Computed values

With HSE, we obtain for the Pt_Ta defect in rhombohedral Ba2LaTaO6 (R-3) (substituted fraction x = 1/4) a calculated widest gap near the Fermi level of 2.995 eV, a net spin moment of the cell of 1 μB and a largest spin moment on one atom of 0.479 μB.

Calculations on the Vac_Al^{0} defect (next to 3 As and 1 P) in orthorhombic Al2PAs (Pca2_1) (32-atom simulation cell) with LDA yield a calculated widest gap near the Fermi level of 0.499 eV and a calculated gap between filled and empty levels of 0.000 eV.